First-principles data

Crystal; Case; Method; Remark; Thermochemical threshold energy at 0 K [eV]
gas-phase dissociative electron attachment e⁻ + Co(acac)(CO) → Co(acac)⁻ + CO; acac: acetylacetonato; PBE0-D3(BJ)//ωB97X-D3(BJ); not checked against measurements; 1.49
gas-phase dissociative electron attachment e⁻ + GeH3(hmds) → GeH2(hmds) + H⁻; hmds: bis(trimethylsilyl)amido; ωB97M-V//ωB97X-D3(BJ); not checked against measurements; 2.68
gas-phase dissociative ionization e⁻ + Cu(OH)(iPr-amd) → Cu(iPr-amd)⁺ + OH + 2 e⁻; iPr-amd: N,N'-diisopropylacetamidinato; PBE0-D3(BJ)//ωB97X-D3(BJ); not checked against measurements; 9.83
gas-phase dissociative electron attachment e⁻ + AcOtBu → (CH3)3COC(O)CH2⁻ + H; parent molecule: tert-butyl acetate; CCSD(T)//ωB97X-D3(BJ); not checked against measurements; 2.50
dissociative electron attachment to gas-phase RhCl(CO)₃ yielding Rh(CO)₃⁻ + Cl; -; CCSD(T)//ωB97X-D3(BJ); not checked against measurements; 1.32
gas-phase dissociative electron attachment e⁻ + Ge(dmae)2 → Ge(dmae)⁻ (rearranged) + dmae; dmae: 2-dimethylaminoethoxo; r²SCAN-D4//ωB97X-D3(BJ); not checked against measurements; 3.48
gas-phase dissociative electron attachment e⁻ + Hf(SiCl3)(NMe2)3 → Hf(SiCl3)(NMe2)2⁻ + NMe2; -; PBE0-D3(BJ)//ωB97X-D3(BJ); "not checked against measurements; a ground state's spin is unsure"; 3.22
the gas-phase dissociative ionization e⁻ + Si(NMe2)3 → Si(NMe2)2 + NMe2⁺ (rearranged) + 2 e⁻; -; r²SCAN-D4//ωB97X-D3(BJ); not checked against measurements; 8.02
gas-phase dissociative ionization e⁻ + GaCl2(hfac) → GaCl2⁺ + hfac + 2 e⁻; hfac: hexafluoroacetylacetonato; PBE0-D3(BJ)//ωB97X-D3(BJ); not checked against measurements; 12.47
gas-phase dissociative ionization e⁻ + MnCp(CO)(N2) → MnCp(CO) + N2⁺ + 2 e⁻; -; ωB97M-V//ωB97X-D3(BJ); "not checked against measurements; a ground state's spin is unsure"; 16.10
the gas-phase dissociative ionization e⁻ + GeCl3(NMe2) → GeCl3 + NMe2⁺ (rearranged) + 2 e⁻; -; ωB97M-V//ωB97X-D3(BJ); not checked against measurements; 8.80
the gas-phase ion-pair formation e⁻ + Ta(NMe2) → Ta⁻ + NMe2⁺ (rearranged) + e⁻; -; PBE0-D3(BJ)//ωB97X-D3(BJ); "not checked against measurements; an atom's spin-orbit lowering may be too small"; 9.32
the gas-phase dissociative ionization e⁻ + TeH(NHtBu) → Te(NHtBu) + H⁺ + 2 e⁻; -; ωB97M-V//ωB97X-D3(BJ); not checked against measurements; 15.98
the gas-phase ion-pair formation e⁻ + MoEtCl4 → MoCl4⁻ + C2H5⁺ + e⁻; -; CCSD(T)//ωB97X-D3(BJ); "not checked against measurements; some of this molecule's thresholds have a large triples correction"; 6.33
the gas-phase ion-pair formation e⁻ + Te(NEt2)(OH) → Te(NEt2)⁺ + OH⁻ + e⁻; -; B2GP-PLYP-D3(BJ)//ωB97X-D3(BJ); "not checked against measurements; a ground state's spin is unsure"; 8.16
the gas-phase ion-pair formation e⁻ + LaEt2(NH2) → LaEt2⁺ + NH2⁻ + e⁻; -; PBE0-D3(BJ)//ωB97X-D3(BJ); not checked against measurements; 8.03
dissociative electron ionization of gas-phase SbCl₃(py) in which the charge goes to the released pyridine, with neutral SbCl₃ and 2 outgoing electrons; py: pyridine; PBE0-D3(BJ)//ωB97X-D3(BJ); not checked against measurements; 9.48
gas-phase dissociative ionization e⁻ + Ti(iPr)Cl3 → Ti(iPr)Cl2⁺ + Cl + 2 e⁻; -; CCSD(T)//ωB97X-D3(BJ); "not checked against measurements; some of this molecule's thresholds have a large triples correction"; 11.77
gas-phase ion-pair formation e⁻ + MnCp(CO)2(PF3) → MnCp(CO)(PF3)⁻ + CO⁺ + e⁻; -; PBE0-D3(BJ)//ωB97X-D3(BJ); "not checked against measurements; the double hybrid and the other functionals disagree"; 14.59
gas-phase dissociative ionization e⁻ + GeMe2(tBu) → GeMe2 + tBu⁺ + 2 e⁻; -; CCSD(T)//ωB97X-D3(BJ); "not checked against measurements; a structure keeps a stray imaginary mode"; 8.61
the gas-phase ion-pair formation e⁻ + VEt3(OH) → VEt3⁺ (rearranged) + OH⁻ + e⁻; -; ωB97M-V//ωB97X-D3(BJ); not checked against measurements; 8.90
the gas-phase dissociative electron attachment e⁻ + NbCl5(C2H4) → NbCl4(C2H4) + Cl⁻; -; B2GP-PLYP-D3(BJ)//ωB97X-D3(BJ); not checked against measurements; -0.54
dissociative electron attachment to gas-phase Cr(CO)₅(PH₃) producing Cr(CO)₅⁻ and PH₃; -; ωB97M-V//ωB97X-D3(BJ); "not checked against measurements; the double hybrid and the other functionals disagree"; -0.50
gas-phase dissociative ionization e⁻ + MnCp(CO)2(PH3) → MnCp(CO)(PH3) + CO⁺ + 2 e⁻; -; PBE0-D3(BJ)//ωB97X-D3(BJ); "not checked against measurements; the double hybrid and the other functionals disagree; a ground state's spin is unsure"; 15.91
gas-phase dissociative electron attachment e⁻ + Hf(iPr)(NMe2)3 → Hf(NMe2)3⁻ + iPr; -; PBE0-D3(BJ)//ωB97X-D3(BJ); not checked against measurements; 2.80
gas-phase dissociative ionization e⁻ + Mo(NMe2)3 → Mo(NMe2)2 + NMe2⁺ (rearranged) + 2 e⁻; -; ωB97M-V//ωB97X-D3(BJ); not checked against measurements; 8.90
gas-phase dissociative ionization e⁻ + CoH(iPr-amd) → CoH⁺ + iPr-amd + 2 e⁻; iPr-amd: N,N'-diisopropylacetamidinato; ωB97M-V//ωB97X-D3(BJ); not checked against measurements; 11.60
gas-phase dissociative electron attachment e⁻ + P(OH)(OiPr)2 → P(OH)(OiPr) + OiPr⁻; -; ωB97M-V//ωB97X-D3(BJ); not checked against measurements; 2.35
gas-phase ion-pair formation e⁻ + V(SiMe3)Cl3 → V(SiMe3)Cl2⁺ (rearranged) + Cl⁻ + e⁻; -; PBE0-D3(BJ)//ωB97X-D3(BJ); not checked against measurements; 6.42
gas-phase dissociative ionization e⁻ + Ti(NMe2)3(SMe) → Ti(NMe2)2(SMe) + NMe2⁺ (rearranged) + 2 e⁻; -; r²SCAN-D4//ωB97X-D3(BJ); not checked against measurements; 9.37
gas-phase dissociative ionization e⁻ + NbCl5(NMe3) → NbCl4(NMe3) + Cl⁺ + 2 e⁻; -; ωB97M-V//ωB97X-D3(BJ); not checked against measurements; 15.55
gas-phase ion-pair formation e⁻ + ScH(NMe2)2 → ScH(NMe2)⁻ + NMe2⁺ (rearranged) + e⁻; -; r²SCAN-D4//ωB97X-D3(BJ); not checked against measurements; 9.01